{"formula": "Dy3BeCrS7", "sg": "P63, No. 173", "xc": "r²SCAN", "one-dimensional r.m.s. amplitude of vibration of dysprosium atoms at 298 K [Å]": 0.088, "one-dimensional r.m.s. amplitude of vibration of beryllium atoms at 298 K [Å]": 0.094, "one-dimensional r.m.s. amplitude of vibration of chromium atoms at 298 K [Å]": 0.074, "one-dimensional r.m.s. amplitude of vibration of sulfur atoms at 298 K [Å]": 0.085}
{"formula": "C8H12FeK2N12", "sg": "R-3, No. 148", "xc": "r2SCAN+rVV10 and r2SCAN", "Froehlich coupling parameter of the electron polaron": 11.5, "Fröhlich polaron coupling constant for holes": 15.4, "averaged LO-phonon energy ELO [meV]": 37}
{"formula": "ordered In0.5Al0.5P", "sg": "I-42d, No. 122", "xc": "r²SCAN", "one-dimensional r.m.s. amplitude of vibration of indium atoms at 298 K [Å]": 0.093, "one-dimensional r.m.s. amplitude of vibration of aluminum atoms at 298 K [Å]": 0.087, "one-dimensional r.m.s. amplitude of vibration of phosphorus atoms at 298 K [Å]": 0.085}
{"formula": "BiSiSe3", "sg": "R-3, No. 148", "xc": "r2SCAN and r2SCAN+rVV10", "static relative permittivity": 21.7}